YFe4Sb2 (P4_2/mnm); r2SCAN + spin-orbit coupling; magnetic anisotropy constant: 0.74 MJ/m³; magnetic anisotropy energy: 0.14 meV per magnetic atom; magnetic anisotropy field: 1.9 T; magnetic hardness parameter: 0.98; bound on the energy product: 193 kJ/m³; spin magnetisation: 0.99 T
Ba2Sr6Ni (Fm-3m); r2SCAN; mean Bader charge (Ba): 0.43 e; mean Bader charge (Sr): 0.31 e; mean Bader charge (Ni): -2.74 e
Sc6CN2S3 (C2/m); r2SCAN; elastic constant (C46): 11.4 GPa
SrPtZn2 (Cmcm); r2SCAN; reflectance (450 nm): 48 %; reflectance (550 nm): 60 %; reflectance (633 nm): 65 %; reflectance (650 nm): 65 %
BaSbO2At (Cmcm); r2SCAN+rVV10 shifted to the HSE06 gap; refractive index at 589 nm (along a): 2.25; refractive index at 589 nm (along b): 2.20; refractive index at 589 nm (along c): 2.29
rubidium barium phosphate (Pnma); r2SCAN; elastic constant (C44): 28.6 GPa; elastic constant (C55): 28.4 GPa; elastic constant (C66): 32.0 GPa
C10H12I4N2Pb (P2_1/c); r2SCAN+rVV10; energy above hull: 130 meV/atom; cohesive energy: 4.46 eV/atom; density: 3.37 g/cm³; formation energy with spin-orbit coupling: -0.186 eV/atom
GdMgCuAs2 (P3m1); r2SCAN shifted to the HSE06 gap; refractive index at long wavelengths: 3.56; electronic permittivity: 12.7; refractive index at 589 nm: 4.64; birefringence at long wavelengths: 0.031; birefringence at 589 nm: 0.242; onset of direct absorption at 1 per μm: 1.58 eV
SrNdCuS3 (Pnma); r2SCAN (remark: 4f levels left out); energy above hull: 0.0 meV/atom; density: 4.71 g/cm³
Zr6CoGa2 (P-62m); r2SCAN; plasma frequency: 3.61 eV; rms Fermi velocity: 3.19 ×10⁵ m/s; resistivity times mean free path: 13.8 ×10⁻¹⁶ Ω m²; lowest plasma frequency: 2.22 eV; highest plasma frequency: 5.40 eV; resistivity times mean free path along best axis: 7.12 ×10⁻¹⁶ Ω m²
V2CrIrN (P4/mmm); r2SCAN; magnetisation: 0.037 T; spin polarisation at Fermi level: -2 %
Pd8AuGa2 (C2/m); r2SCAN; permittivity at 633 nm (ε1): -8.8; permittivity at 633 nm (ε2): 18
SrCdF4 (I4_1/a); r2SCAN; mean Bader basin volume (Sr): 15.9 Å³; mean Bader basin volume (Cd): 14.2 Å³; mean Bader basin volume (F): 14.2 Å³
MgMnV4O12 (P1); r2SCAN+U; quadrupole coupling size (Mn): 23.6 MHz; highest NQR line (Mn): 6.48 MHz
SrCoZnP (P4/nmm); r2SCAN+rVV10; states at the Fermi level: 0.44 per eV per atom
Rb3NpF8 (I4/mmm); r2SCAN; distance to the next valence band of its spin: 0.00 eV; distance to the valence top of the other spin: 1.68 eV
Zr6SnO2F22 (P6_3mc); r2SCAN + spin-orbit coupling; valence spin splitting: 0.00 meV; conduction spin splitting: 0.00 meV
C10H11N3O3 (Cc); HSE06; theoretical band gap: 3.22 eV
BaSr2Zn3 (P4/mmm); r2SCAN; energy of formation: -0.16 eV per atom
EuYbI4 (P2/m); HSE06; theoretical band gap: 2.78 eV
Ho2Ni2In (Cmmm); r2SCAN; nearest neighbours (Ni–Ni): 2.40 Å; nearest neighbours (Ho–Ni): 2.78 Å; nearest neighbours (Ni–In): 2.82 Å
Cu2Au6Ge (C2/m); r2SCAN; mean Bader basin volume (Cu): 11.4 Å³; mean Bader basin volume (Au): 18.2 Å³; mean Bader basin volume (Ge): 13.9 Å³
Na2Ca3Cl8 (C2/m); r2SCAN+rVV10; hole mass (at 19° from the normal to the bc plane): 2.0 m_e; hole mass (along b): 9.0 m_e; hole mass (at 19° from c): 15 m_e
MgHfZn (P4/nmm); r2SCAN; shear modulus: 46.0 GPa; Young's modulus: 114 GPa; Poisson ratio: 0.24; density: 7.76 g/cm³; hydrostatic bulk modulus: 72.4 GPa; universal anisotropy index: 1.5
KTlGe2O6 (C2/c); r2SCAN; nearest neighbours (Ge–O): 1.72 Å; nearest neighbours (Tl–O): 2.19 Å; nearest neighbours (K–O): 2.74 Å
Zr2TiNi3PdAs4 (Pm); r2SCAN; states at the Fermi level per eV per atom of its element (Zr 4d): 0.22; states at the Fermi level per eV per atom of its element (Ti 3d): 0.42; states at the Fermi level per eV per atom of its element (Ni 3d): 0.17; states at the Fermi level per eV per atom of its element (Pd 4d): 0.067; states at the Fermi level per eV per atom of its element (As 4s): 0.005; states at the Fermi level per eV per atom of its element (As 4p): 0.068
Fr2Be3S4 (Ibam); r2SCAN; field gradient Vzz (Fr): -22.8 ×10²¹ V/m²; field gradient's asymmetry (Fr): 0.11; field gradient Vzz (S): 3.47 ×10²¹ V/m²; field gradient's asymmetry (S): 0.73; quadrupole coupling size (S): 5.82 MHz; highest NQR line (S): 3.16 MHz
Cu3Au2Ga2 (C2/m); r2SCAN; reflectance (450 nm): 60 %; reflectance (550 nm): 67 %; reflectance (633 nm): 71 %; reflectance (650 nm): 72 %
La3RhIn3Pb2 (P-62m); r2SCAN; states at the Fermi level per eV per atom of its element (La 5d): 0.60; states at the Fermi level per eV per atom of its element (La 4f): 0.060; states at the Fermi level per eV per atom of its element (Rh 4d): 0.65; states at the Fermi level per eV per atom of its element (In 5s): 0.093; states at the Fermi level per eV per atom of its element (In 5p): 0.22; states at the Fermi level per eV per atom of its element (Pb 6s): 0.048
CaNi (Cmcm); r2SCAN; reflectance (450 nm): 51 %; reflectance (550 nm): 47 %; reflectance (633 nm): 52 %; reflectance (650 nm): 52 %
La2CuGe6 (Amm2); r2SCAN; plasma frequency: 3.60 eV; rms Fermi velocity: 6.30 ×10⁵ m/s; resistivity times mean free path: 26.1 ×10⁻¹⁶ Ω m²; lowest plasma frequency: 2.24 eV; highest plasma frequency: 4.25 eV; resistivity times mean free path along best axis: 19.8 ×10⁻¹⁶ Ω m²
Cu5ZnIn2 (P4/mmm); r2SCAN; reflectance (450 nm): 59 %; reflectance (550 nm): 55 %; reflectance (633 nm): 47 %; reflectance (650 nm): 45 %